Simulation summary

Within vdW-DF2, Sr2LaNbO6 (#225) is found to have an E_form of -3.3 eV atom⁻¹.
AgInSnTe4 (#82) was studied in DFT-PBEsol (remark: without LO-TO splitting), where its highest-frequency Γ mode without LO–TO splitting equals 185 cm-1.
Within DFT (LDA), InAgAs2 (P2/m) (remark: doubtful) is found to have a mean Fermi speed of 6.880 10⁵ m/s.
Within HSEsol, ZrTa2TiSi2 (#8) is found to have a calculated energy band gap of 0.0 eV.
MnZnSe2 (R-3m) was studied in optPBE-vdW (remark: not the ground state), where its E_form equals -0.4 eV atom⁻¹.
YCoSi (P4/nmm) was studied in hybrid DFT (HSE06) (remark: doubtful: it relaxed to a cell whose proportions differ from the given one's by over 8%), where its E_form equals -0.8 eV atom⁻¹.
VRh (Cmmm) (+1.6% uniaxial strain along [001]) was studied in GAM, where its lowest zone-centre optic mode frequency (negative when imaginary) equals 146.1 cm-1.
Within hybrid DFT (HSE06), MgCdPd3Si (#160) is found to have an E_form of -0.7 eV atom⁻¹.
Within DFT-PBEsol, HgPbCl6 (#148) (remark: doubtful) is found to have an ε∞ (isotropic average) of 6.428 and a static refractive index n(0) averaged over directions of 2.535.
Within optB88-vdW, Nb9Fe2Ru (#12) is found to have a density of electronic states g(E) within roughly 0.4 eV on either side of the Fermi level of 0.838 states/eV per atom.
Within hybrid DFT (HSE06), SrIn2H2 (P-3m1) is found to have an E_form of -0.3 eV atom⁻¹.
Within DFT-PBEsol, IGZO (#160) (uniaxially strained by -1% along [0001]) (remark: doubtful) is found to have a c-axis phonon thermal conductivity κph at T = 300 K of 16.28 W/(m K).
Cu3O (#162) (at a pressure of 12 GPa) was studied in DFT (r2SCAN), where its density of electronic states g(E) within roughly 0.2 eV on either side of the Fermi level equals 0.198 states/eV per atom.
WSi5C6 (#156) was studied in DFT-PBEsol, where its B0 equals 228 GPa.
Within DFT (r2SCAN), Cu2AuSbSe4 (I-42m) is found to have a volume per atom of 24 Å3/atom.
Within hybrid DFT (HSE06), Fe5Al3 (#229) is found to have a calculated energy band gap of 0.0 eV.